DFT results

O interstitial in amorphous In-Ga-O (In:Ga = 1:1), charge -2, as an oxide ion, with O bonded to Ga at 1.84 Å, Ga at 1.88 Å, In at 2.23 Å by r2SCAN meta-GGA (remark: a learned potential made the glass) -> highest harmonic wavenumber of the defect's atoms, with the host held 657 cm-1, Bader charge of that O -1.31 e
F interstitial in 4:2:3 (In:Ga:Zn) amorphous In-Ga-Zn oxide, charge -1, as a fluoride ion, with F bonded to Zn at 2.08 Å, Zn at 2.19 Å, Zn at 2.29 Å by r2SCAN meta-GGA (remark: a learned potential made the glass) -> highest harmonic wavenumber of the defect's atoms, with the host held 280 cm-1, Bader charge of that F -0.81 e
interstitial F in amorphous In-Ga-Zn oxide (In:Ga:Zn = 2:1:1), charge -1, as a fluoride ion, with F bonded to In at 2.14 Å, In at 2.19 Å by r2SCAN meta-GGA (remark: a learned potential made the glass) -> highest harmonic wavenumber of the defect's atoms, with the host held 415 cm-1, Bader charge of that F -0.80 e
interstitial O in amorphous InGaZnO4, charge -2, as an oxide ion, with O bonded to Ga at 1.94 Å, Ga at 2.02 Å, In at 2.22 Å, In at 2.36 Å by r2SCAN meta-GGA (remark: a learned potential made the glass) -> highest harmonic wavenumber of the defect's atoms, with the host held 533 cm-1, Bader charge of that O -1.33 e